Calculated properties

| Crystal | Space group | System | Method | Remark | Result |
|---|---|---|---|---|---|
| cubic ordered Si₀.₇₅Ge₀.₂₅C | P4̄3m | - | WC | doubtful: it includes the strain energy of another functional's geometry | mixing enthalpy with respect to F4̄3m SiC and F4̄3m GeC 7.976 meV per atom |
| tetragonal BaNiS₂ | P4/nmm | Fe_Ni defect, 25% Fe | DFT-PBE | doubtful | DOS near E_F (about ±0.4 eV) 0.508 states/eV per atom; spin polarization near E_F -3.19 %; total spin magnetic moment of the cell 1.495 μB; largest local magnetic moment (spin contribution) 2.268 μB |
| trigonal ordered Ge₀.₂₅Si₀.₇₅ | P3m1 | - | DFT (LDA) | - | calculated smallest direct gap 0.636 eV |
| LaH3 | Fm-3m | (110) surface, 11.7 Å film | DFT (r2SCAN) | - | E_vac − E_VBM 2.86 eV |
| rock-salt ScAs | Fm3̄m | neutral Cuᵢ defect, 32-atom cell | DFT (r2SCAN) | - | max. displacement of host atoms 0.214 Å |
| orthorhombic PtSi | Pnma | (010) surface, 9.1 Å film | DFT-PBE | - | DOS near E_F (about ±0.4 eV) 0.384 states/eV per atom |
| Ti3Sn2Sb2 | C2/m | (100) surface, 13.1 Å film | DFT-PBEsol | - | DOS near E_F (about ±0.2 eV) 1.035 states/eV per atom |
| CuAl | - | thin film exposing the (110) face, about 10 Å thick | DFT-PBEsol | - | work function Φ 4.39 eV |